{"compound": "amorphous InGaZnO4 of low density (5.53 g/cm³)", "system": "Zn atom (neighbours O at 1.90, 1.99, 2.01 and 2.06 Å; nearest metal Ga at 2.73 Å; 2.07 Å from the defect) at an O vacancy (charge +2; the missing O was bonded to 1 In and 3 Zn; nearest metals Zn at 2.1 Å, In at 2.2 Å, Zn at 2.7 Å, Zn at 2.8 Å and Ga at 3.3 Å)", "method": "r2SCAN", "remark": "such values missed their lab check; a learned potential made the glass", "⁶⁷Zn quadrupolar coupling constant C_Q [MHz]": -23.4, "asymmetry parameter of the nuclear quadrupole interaction": 0.52}
{"compound": "amorphous In-Zn oxide (In:Zn = 1:3)", "system": "Zn atom (bonded to 4 O; 3.55 Å from the defect) at an O vacancy (charge 0; the missing O was bonded to 2 In and 2 Zn; nearest metals In at 1.7 Å, Zn at 2.3 Å, In at 2.5 Å, Zn at 2.6 Å and Zn at 3.1 Å)", "method": "r2SCAN", "remark": "such values missed their lab check; a learned potential made the glass; it may ionize in a larger cell; includes a lasting rearrangement of the glass; the sign means little, as η is near 1", "⁶⁷Zn quadrupolar coupling constant C_Q [MHz]": 6.6, "asymmetry parameter of the nuclear quadrupole interaction": 0.99}